First-principles data

Within DFT-PBEsol, P42/nmc tetragonal HfO2, Ca on 6.25% of cation sites, compensating O vacancies on 3.12% of O sites (clamped to the polar phase's (001) plane at -2% biaxial strain, in its own lowest orientation, one quasi-random Hf30Ca2O62 cell) (remark: not checked against measurements; the tetragonal cell is distorted, and is tetragonal only on average) is found to have a longest pseudocubic lattice parameter of 5.141 angstrom.